Calculated properties

[mBEEF] SrCaTi2O6 (I-42m) (remark: doubtful: the cell and its end members may not have kept one structure): energy relative to the composition-weighted average of CaTiO3 and SrTiO3 in their I4/mcm forms = 8.563 meV atom⁻¹